| Compound | Space group | System | expt. | Method | Heat of formation [eV per atom] |
|---|---|---|---|---|---|
| InTe₂ | #51 | - | - | r2SCAN+rVV10 | -0.33 |
| Sb₂SiS₅ | #14 | - | - | r2SCAN+rVV10 | -0.43 |
| MgAl₂Se₄ | #164 | - | - | r2SCAN+rVV10 | -1.13 |
| diboron trioxide | #1 | - | B2O3 (α, hexagonal, P3121): formation enthalpy = -302 kcal/mol (298 K) | r2SCAN+rVV10 | -2.51 |
| Ti₃Mn | #225 | - | - | r²SCAN | -0.06 |
| elemental gallium | #225 | no spin | - | r²SCAN | 0.14 |
| Sc₆Ir₂B | #123 | - | - | r²SCAN | -0.55 |
| Pt2Ga2Te5 | P-3m1 | - | - | r2SCAN+rVV10 | -0.43 |